Crystal  Space group  System  Functional  Remark  Result
amorphous SiO2 with 4.1 F per nm²  -  etch step (*O)2SiF2 + CHF3(g) → (*O)SiF3 + *OCHF2 (CHF3 breaking the Si-O back bond), at the Si that starts bonded to F at 1.56, F at 1.58, O at 1.60 and O at 1.61 Å, whose 1.61 Å bond breaks, 1.45 nm² cell  r2SCAN+rVV10  one patch of a glass that a learned potential made; one site of one small amorphous model; the surface is metastable, as it has a lower form  out-of-plane dipole change per cell at the transition state (relative to the surface before reaction, positive outwards) 0.42 e Å; out-of-plane dipole change per cell with the reaction products still adsorbed (relative to the surface before reaction, positive outwards) -0.13 e Å
amorphous InGaZnO4 of low density (5.53 g/cm³)  -  O atom (bonded to 2 In, 1 Ga and 1 Zn; 3.90 Å from the defect) at an O vacancy (charge +2; the missing O was bonded to 2 Ga and 1 Zn; nearest metals Ga at 1.8 Å, Zn at 2.0 Å, Ga at 2.1 Å, Ga at 3.3 Å and Ga at 3.7 Å)  HSE06 on r2SCAN geometries  such values missed their lab check; a learned potential made the glass  electric quadrupole coupling constant C_Q of the O-17 nucleus 2.14 MHz
β-Si3N4  P63/m  Mg on Si's site next to a vacancy of N, charge 0, spin 1/2, on the N site with 3 Si at a mean 1.73 Å, about Cs symmetry, nucleus: N with 3 Si at 1.69 to 1.76 Å, 3.76 Å from the atom with the most spin, mean of 2 alike  r2SCAN on HSE06 geometries  this charge is never the stable one; in a test radical the isotropic part was over 25% off the all-electron value  a_iso(¹⁴N) 6.91 MHz; axial part b of the ¹⁴N hyperfine interaction (A∥ = a_iso + 2b) 1.78 MHz
C2H5(a) → CH3CH(a) + H(a) on the Ru(0001) facet  -  -  optB88-vdW//rev-vdW-DF2  the same calculation in rev-vdW-DF2 missed its lab check  forward barrier Ea,fwd, referenced to the adsorbed reactant 0.29 eV
rearranged F-containing amorphous HfO2 after replacement of 5.0 O/nm² with 2 F each  -  reaction O(surface) + 2 HF(g) → 2 F(surface) + H2O(g), 1.20 nm² cell  HSE06//r2SCAN+rVV10  not checked against measurements; a rebuilt layer, which a real surface needn't reach; one patch of a glass that a learned potential made  mean ΔE_rxn from zero up to this coverage -1.30 eV; mean reaction energy between 3.3 nm⁻² and this coverage -1.10 eV
non-crystalline Al2O3 with 7.2 surface OH groups per square nanometer  -  reaction [C2H3O2]* + Mo(C6H6)2 → [C2H3O2]Mo(C6H6)* + C6H6 at a full inhibitor layer of acetic acid (bound by AcOH + OH* → C2H3O2* + H2O; 5.4 per nm²), less one molecule per cell,, 1.11 nm² cell  r2SCAN+rVV10  not checked against measurements; a lower path may exist; a structure isn't fully relaxed; from a constrained structure, not a true saddle; one patch of a glass that a learned potential made; the constraint may raise the top; the reference layer relaxed to a lower form; the slab has a lower form; the true top may be higher  apparent barrier (transition state vs. separated reactants) 1.70 eV
H-covered Si(001)-2×1, strained by −1.5% in its plane  -  reaction H* + H* → H2(g) (recombinative desorption; both atoms leave one Si atom) with both atoms from the first of two neighbouring top atoms that aren't dimerised (SiH-H and SiH-H), 2.29 nm² cell  transition-state theory on HSE06-D3(BJ)//r2SCAN+rVV10  r2SCAN+rVV10 missed its lab check on barriers; a higher saddle may lie on the way  lg(k/s⁻¹) at 400 °C -0.4; lg(k/s⁻¹) at 600 °C 3.1; lg(k/s⁻¹) at 800 °C 5.3; lg(k/s⁻¹) at 1000 °C 6.9
MoBr2 adsorbed on the Mo(110) surface  -  -  RPBE//rev-vdW-DF2  the same calculation in rev-vdW-DF2 missed its lab check  reaction energy of formation from solid molybdenum, gaseous HBr and gaseous H2 -2.48 eV